Task: estimate the r2SCAN + one-dimensional multiphonon theory with HSE06 coupling result for Cl on C's site next to a vacancy of C in 4H-SiC (space group P63mc) (on the hexagonal site of C and the hexagonal site of C, net spin 1 μB at charge +2 and 0 μB at charge +1, in a metastable form at charge +2) (remark: such values missed their lab check badly, and real capture can be far faster).
Answer: direct multiphonon capture cross-section at 300 K (hole capture at charge +1) 1.7e-18 cm²

Q: What does HSE06 + one-dimensional multiphonon theory give for a substitutional As impurity at the Hf site (As_Hf) in monoclinic HfO₂ (space group P2₁/c, monoclinic) (spin-polarized, total moment 0 μB at charge state +1 and 1 μB at charge state 0) (remark: one charge is never the lowest (negative U); the host also self-traps holes; such values missed their lab check badly, and real capture can be far faster)?
A: The direct multiphonon capture cross-section at 300 K (hole capture at charge 0) is 4e-18 cm², the direct multiphonon capture cross-section at 150 K (hole capture at charge 0) is 2.3e-18 cm², the direct multiphonon capture cross-section at 450 K (hole capture at charge 0) is 7.1e-18 cm², the direct multiphonon capture coefficient at 300 K (hole capture at charge 0) is 2.7e-11 cm³/s and the activation energy of the capture cross-section near 300 K (hole capture at charge 0) is 0.03 eV.

Q: What does HSE06 + one-dimensional multiphonon theory give for the Si vacancy (V_Si) in beta-Si₃N₄ (spin-polarized, total moment 2 μB at charge state 0 and 1 μB at charge state -1) (remark: a real capture probably passes through an excited state; from an extrapolated curve; near or past the s-wave limit, so it only shows fast capture; such values missed their lab check badly, and real capture can be far faster)?
A: The direct multiphonon capture cross-section at 300 K (hole capture at charge -1) is 1.6e-13 cm², the direct multiphonon capture cross-section at 150 K (hole capture at charge -1) is 3e-13 cm², the direct multiphonon capture cross-section at 450 K (hole capture at charge -1) is 1.2e-13 cm², the direct multiphonon capture coefficient at 300 K (hole capture at charge -1) is 1.8e-06 cm³/s and the activation energy of the capture cross-section near 300 K (hole capture at charge -1) is -0.02 eV.

Task: estimate the r2SCAN + one-dimensional multiphonon theory with HSE06 coupling result for a Zn-vacancy complex (V_Si–Zn_Si) in Si (spin-polarized, total moment 1 μB at charge state -1 and 2 μB at charge state -2, not the lowest-energy structure but a metastable one at charge state -2) (remark: it has rearranged away from the named sites; the spin is unsure; the carrier changes its orbital on the way; one charge would lose its carrier to a band; from an extrapolated curve; other routes probably dominate; such values missed their lab check badly, and real capture can be far faster).
Answer: direct multiphonon capture cross-section at 300 K (electron capture at charge -1) 2.8e-19 cm²

Q: What does DD-r2SCAN + one-dimensional multiphonon theory with HSE06 coupling give for Na on Ga's site in wurtzite GaN (space group P63mc) (net spin 2 μB at charge 0 and 1 μB at charge -1) (remark: from an extrapolated curve; other routes probably dominate; depends on where the coupling is taken; such values missed their lab check badly, and real capture can be far faster)?
A: The direct multiphonon capture cross-section at 300 K (hole capture at charge -1) is 3.9e-16 cm².

Task: estimate the DD-r2SCAN + one-dimensional multiphonon theory with HSE06 coupling result for a substitutional Os impurity at the Zr site (Os_Zr) in m-ZrO₂ (spin-polarized, total moment 2 μB at charge state 0 and 1 μB at charge state -1) (remark: depends on where the coupling is taken; such values missed their lab check badly, and real capture can be far faster).
Answer: direct multiphonon capture cross-section at 300 K (electron capture at charge 0) 1e-17 cm²

Task: estimate the HISS + one-dimensional multiphonon theory with HSE06 coupling result for the Si vacancy (V_Si) in zircon-type HfSiO₄ (spin-polarized, total moment 2 μB at charge state 0 and 1 μB at charge state -1) (remark: the same atoms are lower as another defect; from an extrapolated curve; other routes probably dominate; such values missed their lab check badly, and real capture can be far faster).
Answer: direct multiphonon capture cross-section at 300 K (hole capture at charge -1) 5.5e-18 cm²

Task: estimate the r2SCAN + one-dimensional multiphonon theory with HSE06 coupling result for Fe on Al's site in alpha-Al2O3 (space group R-3c) (net spin 3 μB at charge +2 and 2 μB at charge +1) (remark: such values missed their lab check badly, and real capture can be far faster).
Answer: direct multiphonon capture cross-section at 300 K (hole capture at charge +1) 5e-20 cm²

Task: estimate the HISS + one-dimensional multiphonon theory with HSE06 coupling result for the Cu interstitial (Cuᵢ) in low quartz (SiO₂) (spin-polarized, total moment 0 μB at charge state +1 and 1 μB at charge state 0) (remark: one charge is never the lowest (negative U); one vibration describes it poorly; from an extrapolated curve; near or past the s-wave limit, so it only shows fast capture; such values missed their lab check badly, and real capture can be far faster).
Answer: direct multiphonon capture cross-section at 300 K (electron capture at charge +1) 2.4e-11 cm²

Q: What does HSE06 + one-dimensional multiphonon theory give for a substitutional Sn impurity at the Al site (Sn_Al) in aluminum nitride AlN (spin-polarized, total moment 1 μB at charge state 0 and 0 μB at charge state -1) (remark: one charge is never the lowest (negative U); one vibration describes it poorly; near or past the s-wave limit, so it only shows fast capture; such values missed their lab check badly, and real capture can be far faster)?
A: The direct multiphonon capture cross-section at 300 K (electron capture at charge 0) is 2.3e-13 cm², the direct multiphonon capture cross-section at 150 K (electron capture at charge 0) is 3.6e-13 cm², the direct multiphonon capture cross-section at 450 K (electron capture at charge 0) is 1.7e-13 cm², the direct multiphonon capture coefficient at 300 K (electron capture at charge 0) is 4.9e-06 cm³/s and the activation energy of the capture cross-section near 300 K (electron capture at charge 0) is -0.02 eV.

Q: What does DD-r2SCAN + one-dimensional multiphonon theory with HSE06 coupling give for a substitutional Ir impurity at the Ga site (Ir_Ga) in monoclinic indium gallium zinc oxide InGaZnO₄ (space group P2/m, monoclinic) (ordered cations, spin moment of 1 μB in the +3 charge state and 0 μB in the +2 charge state) (remark: the repulsion is overstated; depends on where the coupling is taken; such values missed their lab check badly, and real capture can be far faster)?
A: The direct multiphonon capture cross-section at 300 K (hole capture at charge +2) is 4.1e-22 cm².

Task: estimate the DD-r2SCAN + one-dimensional multiphonon theory with HSE06 coupling result for the H-vacancy pair (Hᵢ–V_O) in beta-Ga₂O₃ (at the O site with 4 Ga neighbors (average distance 2.01 Å), spin moment 0 μB in the +3 charge state and 1 μB in the +2 charge state, with the +2 charge state in a metastable structure) (remark: one charge is never the lowest (negative U); the pair isn't bound at some charges; from an extrapolated curve; near or past the s-wave limit, so it only shows fast capture; such values missed their lab check badly, and real capture can be far faster).
Answer: direct multiphonon capture cross-section at 300 K (electron capture at charge +3) 1.3e-11 cm²